- rhombohedral MnAs2O7 (space group R-3, No. 148): r2SCAN+U formation energy -1.47 eV per atom